Computed values

Compound	Symmetry	Method	Remark	Result
Zn3Cd4S6Se	R3m	Stillinger-Weber (force field)	without LO-TO splitting	highest zone-center phonon 445 cm⁻¹
Be2Zn3S2Se3	R3m	hybrid DFT (HSE06)	-	formation energy -0.9 eV per atom